Calculated properties

Formula, System, Method, Remark, Overall activation barrier including product desorption (maximum energy increase from any state to a subsequent one) [eV]
fluorinated (-111) surface of monoclinic ZrO2 with 18.0 F atoms per nm², "ligand transfer F* + TiCl4 → Cl* + TiFCl3, which hands Cl to a top Zr atom (originally bonded to 5 F and 3 O; already with 2 Cl in place of as many F), simulation cell with a 1.33 nm² cross-section parallel to the surface", ωB97M-V//r2SCAN+rVV10, "r2SCAN+rVV10 missed its lab check on barriers; a lower path may exist; other bonds change too; the ligand ends on another atom; the products lie above the transition state; the saddle covers only part of the step; the starting surface has a lower form; the surface is metastable, as it has a lower form", 1.39